{"formula": "the gas-phase addition CrO2Cl2 + SiH2Cl2 → CrO(SiH2ClO)Cl3", "xc": "transition-state theory with Eckart tunneling on CCSD(T)//ωB97X-D3(BJ)", "remark": "not checked against measurements; part of the path wasn't followed, so the barrier may be higher; may be far slower at low pressure; its basis overbinds saddles with such heavy atoms, so the barrier is probably too low", "log₁₀[k_∞(100 °C)/(cm³ molec⁻¹ s⁻¹)]": -34.1, "log₁₀[k_∞(200 °C)/(cm³ molec⁻¹ s⁻¹)]": -30.1, "log₁₀[k_∞(300 °C)/(cm³ molec⁻¹ s⁻¹)]": -27.4, "log₁₀[k_∞(400 °C)/(cm³ molec⁻¹ s⁻¹)]": -25.5}
{"formula": "gas-phase reaction AlH(CH3)F + HF → AlHF2 + CH4", "xc": "transition-state theory with Eckart tunneling on ωB97M-V//ωB97X-D3(BJ)", "remark": "this method missed its lab check on rates; overstated, as the saddle lies below the reactants", "log₁₀[k_∞(100 °C)/(cm³ molec⁻¹ s⁻¹)]": -10.4, "log₁₀[k_∞(200 °C)/(cm³ molec⁻¹ s⁻¹)]": -10.9, "log₁₀[k_∞(300 °C)/(cm³ molec⁻¹ s⁻¹)]": -11.2, "log₁₀[k_∞(400 °C)/(cm³ molec⁻¹ s⁻¹)]": -11.4}
{"formula": "gas-phase protolysis Rh(EtCp)(chd) + HCl → Rh(chd)Cl + EtCpH", "case": "EtCpH: 1-ethylcyclopentadiene, chd: 1,3-cyclohexadiene", "xc": "transition-state theory with Eckart tunneling on PBE0-D3(BJ)//ωB97X-D3(BJ)", "remark": "the same calculation in ωB97M-V missed its lab check on rates", "log₁₀[k_∞(100 °C)/(cm³ molec⁻¹ s⁻¹)]": -24.4, "log₁₀[k_∞(200 °C)/(cm³ molec⁻¹ s⁻¹)]": -22.1, "log₁₀[k_∞(300 °C)/(cm³ molec⁻¹ s⁻¹)]": -20.6, "log₁₀[k_∞(400 °C)/(cm³ molec⁻¹ s⁻¹)]": -19.5}
{"formula": "the gas-phase protolysis SiHCl3 + CH3CH2OH → SiHCl2OCH2CH3 + HCl", "xc": "transition-state theory with Eckart tunneling on PW6B95-D3(BJ)//ωB97X-D3(BJ)", "remark": "the same calculation in ωB97M-V missed its lab check on rates; part of the path wasn't followed, so the barrier may be higher", "log₁₀[k_∞(100 °C)/(cm³ molec⁻¹ s⁻¹)]": -21.4, "log₁₀[k_∞(200 °C)/(cm³ molec⁻¹ s⁻¹)]": -20.1, "log₁₀[k_∞(300 °C)/(cm³ molec⁻¹ s⁻¹)]": -19.2, "log₁₀[k_∞(400 °C)/(cm³ molec⁻¹ s⁻¹)]": -18.5}